| compound | system | method | result |
|---|---|---|---|
| aqueous [Ta(OH)3(H2O)3]²⁺ | distorted octahedral, singlet | ωB97M-V/SMD//B3LYP-D4 with no outer waters | lowest Wiberg index between tantalum and a hydroxo ligand 1.05; largest Ta–hydroxide Wiberg bond order 1.17; Wiberg bond index (WBI) of the Ta–water bond 0.38 |
| [Ta(OH)$_4$(H$_2$O)$_2$]⁺ in aqueous solution | dist. oct., spin mult. 1 | ωB97M-V/SMD//B3LYP-D4 with no outer waters | lowest Wiberg index between tantalum and a hydroxo ligand 0.93; largest Ta–hydroxide Wiberg bond order 1.00; smallest WBI between Ta and a coordinated water molecule 0.31; largest Wiberg index between tantalum and any aqua ligand 0.33 |